Calculated properties

| Formula | Symmetry | Case | Method | Remark | Result |
|---|---|---|---|---|---|
| tetragonal rutile tin dioxide | - | Be on the Sn site, charge state -2, off-center Be, free-carrier scattering neglected, defect concentration 1×10²⁰ cm⁻³, directionally averaged | PBEsol (partly with r2SCAN force constants) + T-matrix and Boltzmann transport | the same calculation in r2SCAN missed its lab check on dopants that give free carriers; the defect's scattering is probably a little low | reduction of the lattice thermal conductivity at 300 K 42 %; added thermal resistivity at 300 K 19 m K/kW |
| hydroxylated (101) face of α-cristobalite SiO2 with 4.9 OH nm⁻² present as single silanols | - | band of the Si-O stretch of OH bonded to Si (2 modes per cell) at the reacting site after the step O-HfCl3* + NH3 → O-HfCl2(NH2)* + HCl (earlier: HfCl4 binds at O-H and loses Cl as HCl), lateral cell size 1.6 nm² | rev-vdW-DF2 | not checked against measurements; the product may have lower forms | infrared intensity (per cell, field normal to the surface) 45 km/mol |
| the reaction SiH3CH3* → CH3* + SiH3* on Si-terminated tetragonal MoSi2(112) precovered with 9.7 CO per nm² | - | 1.24 nm² cell | r2SCAN+rVV10//rev-vdW-DF2 | the same calculation in rev-vdW-DF2 missed its lab check on clean surfaces' barriers; the layer has a lower arrangement that the search missed; the barrier may be too high, as the path starts above the reactants' lowest state; the surface itself rearranges; counts from the reactant's rearranged layer; the top may be too high, as its layer is in a higher form than the reactant's; may include a further rebuilding of the surface; only an estimate, as no saddle converged | energy of the transition state relative to the gas-phase reactant 2.48 eV |
| silicon (Si) | - | Ga substitutional next to a Sn substitutional, ground-state structure at each charge state q | DFT-r2SCAN | the pair may not be bound | lowest principal value of the elastic dipole (positive if it expands the crystal) (charge -1, Fermi level at the valence band top) 8.3 eV; middle principal value of the elastic dipole (positive if it expands the crystal) (charge -1, Fermi level at the valence band top) 8.6 eV; highest principal value of the elastic dipole (positive if it expands the crystal) (charge -1, Fermi level at the valence band top) 8.6 eV |
| Ga vacancy near the SiO2/GaN(1-100) interface | - | 3.4 Å from the interface 2 plane, in GaN, coordinated to 4 N | HISS | one site in one model; shallow levels aren't counted; the defect moves or rebonds away from this site; a broken-symmetry spin state | stable charge with the Fermi level at the VBM of GaN 4 e; stable charge with the Fermi level at the CBM of GaN -3 e |
| Si0.5Ge0.5(100)-(2×1):Cl surface with one Cl bonded to each dimer atom | - | one impact of a neutral 50 eV Ar atom, normal incidence, aimed 0.1 Å from the highest Si atom, on a line passing 0.64 Å from an Cl 1.9 Å above the top and 0.10 Å from an Si at the top, slab at 0 K, depths below the host's highest atom, negative above it | r2SCAN molecular dynamics | one trajectory, not a mean | distance from the projectile to its nearest atom (at 34.1 fs) 2.38 Å; distance from the projectile to its nearest atom (at 58.4 fs) 1.98 Å; distance from the projectile to its nearest atom (at 92.4 fs) 2.66 Å; distance from the projectile to its nearest atom (at 174.7 fs) 3.79 Å; distance from the projectile to its nearest atom (at 221.2 fs) 4.18 Å |
| cluster of 2 palladium atoms on a bare (10-10)-oriented wurtzite ZnO substrate | - | lowest total energy among the structures sampled, no cluster-surface reaction | rev-vdW-DF2 | the same calculation in r2SCAN+rVV10 missed its lab check | binding energy per atom against isolated adatoms (positive if bound) 0.25 eV; energy to detach one atom as an isolated adatom 0.51 eV; energy per atom relative to the bulk metal 1.81 eV; binding energy per atom against free atoms (positive if bound) 2.21 eV |
| aluminum nitride (AlN) | - | Y on the Al site next to H at an interstitial site, charge 0, spin 1/2, about Cs symmetry, nucleus: N with 3 Al at 1.87 Å and 1 Y at 2.22 Å, 2.28 Å from the atom with the most spin | PBEsol on HSE06 geometries | this charge is never the stable one | isotropic ¹⁴N hyperfine coupling a 4.57 MHz; axial ¹⁴N hyperfine coupling b (A∥ = a + 2b) 2.36 MHz; quadrupole coupling eQVzz/h of ¹⁴N -0.93 MHz; net spin on the atom (in its Voronoi cell) 0.043 electrons |
| tetragonal SrTiO3(001) with TiO2 termination, initially bare, after uptake of 0.8 HF/nm² | - | reaction HF(g) → HF(surface, split or whole), lateral cell area of 1.21 nm² | RPBE//r2SCAN+rVV10 | not checked against measurements | mean reaction energy (from zero up to this coverage) -1.62 eV |
| reactant-side complex (gas-phase protolysis, W(NH2)3F3 + NH3 → W(NH2)4F2 + HF) | - | spin-zero state | ωB97M-V//ωB97X-D3(BJ) | not checked against measurements | enthalpy at 298 K relative to the separated reactants -28.0 kJ/mol |
| an N vacancy near the interface of Si2N2O on Si(001) | - | 0.4 Å into the amorphous Si2N2O from interface 1, at a site bonded to 3 Si | DFT-HSE06 | one site in one model | net spin moment (charge state 0) 1 μB; shortest distance across the vacancy, Si-Si (charge state 0) 2.46 Å; largest Hirshfeld spin of one atom, on Si (charge state 0) 0.59 μB |
| reaction [Fe(C6H4O2)(H2O)4] + C6H4O2²⁻ ⇌ [Fe(C6H4O2)2(H2O)]²⁻ + 3 H2O in aqueous solution | - | ligand, in any protonation state: catecholate | r2SCAN-D4/SMD//B3LYP-D4 with 12 explicit outer waters | the same calculation in ωB97M-V/SMD missed its lab check; the method's mean absolute error on like measurements is 2.9 log units | log10 of the binding constant at 25 °C 4.9 |
| Al2O3(1-102) (α phase, clean surface) | - | surface Al atom (bonded to 5 O, and to O of the adsorbate; 0.2 Å below the adsorbate-free surface's top heavy atom; Al-O 1.78 to 2.03 Å, Al-adsorbate O 1.81 Å) beside reacted acetylacetone (enol) (split into C5H7O2 (on Al) and H (on O)), adsorption density 0.82 nm⁻² | r2SCAN ΔSCF on r2SCAN+rVV10 geometries | its calibration, in a metal, may not carry over; other products may be lower | core-level Al 2p3/2 binding energy (from the vacuum level of the adsorbate-free surface, calibrated to one measured line) 79.49 eV |
| tetragonal (P42/nmc) phase of HfO2 doped with Sc on 12.5% of cation sites, with 3.12% of the O sites vacant for charge compensation | - | in-plane cell vectors of the polar phase's (111) plane scaled by -2% biaxial strain, own orientation of lowest energy, one special quasi-random Hf28Sc4O62 cell | HSE06 on r2SCAN+rVV10 geometries | not checked against measurements; the tetragonal cell is distorted, and is tetragonal only on average | calculated band gap (counting any defect levels) 5.95 eV |
| amorphous In-Zn oxide (In:Zn = 1:3) | - | Zn atom (bonded to 4 O; 2.78 Å from the defect) at an O vacancy (charge +2; the missing O was bonded to 1 In and 3 Zn; nearest metals Zn at 2.1 Å, Zn at 2.1 Å, In at 2.5 Å, Zn at 2.8 Å and In at 3.3 Å) | HSE06 on r2SCAN geometries | such values missed their lab check; a learned potential made the glass | quadrupole coupling C_Q of ⁶⁷Zn 34.0 MHz |
| hexagonal vanadium nitride (VN) | P-6m2, No. 187 | Pd solute, rich limits from the elemental reference phases or the onset of spontaneous vacancy formation, neglecting secondary compound phases | DFT-r2SCAN | not checked against measurements | equilibrium activation energy of diffusion as an interstitial, from its most stable site (V-rich) 8.69 eV; equilibrium activation energy of diffusion as an interstitial, from its most stable site (N-rich) 11.40 eV |
| Ti5Si3 | P63/mcm | dissolved Ca, rich limits set by the pure elements or spontaneous vacancies, ignoring other compounds | optB86b-vdW on r2SCAN geometries | the same calculation in r2SCAN missed its lab check; this route is in doubt | equilibrium activation energy of diffusion by Ti vacancies, from its most stable site (Ti-rich) 5.46 eV; equilibrium activation energy of diffusion by Ti vacancies, from its most stable site (Si-rich) 4.22 eV |
| WO2 on Si-terminated tetragonal WSi2(112) with 12.9 preadsorbed O atoms per nm² | - | simulation cell of 1.24 nm² in the surface plane | rev-vdW-DF2 | this method missed its lab check on clean surfaces; the surface itself rearranges; the layer rearranges into a higher form than its reference, and a lower one may exist; may include a further rebuilding of the surface; the clean surface was searched harder than the layer | change in adsorption energy from the clean surface (positive if weaker) 1.61 eV |
| shorted metal-ferroelectric-metal structure of Pca2_1 HfO2(001) with N-terminated ZrN(111) as top and bottom electrodes | - | 8 cation layers, rock-salt ZrN strained to match the film, abrupt interfaces, single domain, polarization referenced to cubic fluorite | r2SCAN+rVV10 | this method missed its lab check; the electrode is strained by up to 6.9%; an electrode reconstructed; includes any change in the interface's bonding | change in the electron barrier on polarization switching (pointing away from the electrode minus toward it) -1.52 eV; effective screening length -0.095 Å |
| a single Nb adatom on Ru(10-10) | - | - | RPBE | the same calculation in r2SCAN+rVV10 missed its lab check on barriers; the program warned about an electronic state; the slab's magnetism may be an artefact | hopping diffusion barrier in the easiest direction 0.255 eV; hopping diffusion barrier in the second easiest direction 1.067 eV |
| a free-standing (010) film of 2 cation layers cut from polar orthorhombic (Pca21) Hf0.5Zr0.5O2 | - | polar axis c, Hf and Zr in alternate planes, bare | LDA on r2SCAN+rVV10 geometries | not checked against measurements; it may have no barrier to the lower form; only metastable | surface energy (mean of both faces) 1.86 J/m2 |
| Pca21 ZrO2 with N replacing 1.56% of the anions and F replacing 1.56% of the anions | - | variable-cell relaxation to zero stress, Zr32O62NF supercell | r2SCAN+rVV10 | - | mean Bader charge of Zr 2.69 e |
| aqueous conversion of [Pt(CH2N5)2(H2O)2] (square planar, singlet, ligand bound by 2 ring N) to [Pt(CH2N5)(CH3N5)(OH)(H2O)] (square planar, singlet, ligand bound by 2 ring N, protonated at ring N) | - | balanced by liquid water; ligand, in any protonation state: 5-aminotetrazolate | LC-ωPBE-D3(BJ)/SMD//B3LYP-D4 with no outer waters | not checked against measurements | standard Gibbs energy change at 25 °C -7.5 kJ/mol |
| Cu at the Σ3 (112) coherent twin (symmetric tilt about [1-10]) in bcc W | - | occupying W lattice sites, 2.71 solutes per nm² | DFT-r2SCAN | - | shortest Cu-W distance 2.68 Å; Bader charge of the Cu solute -0.29 e; expansion normal to the boundary, relative to the clean one -0.07 Å |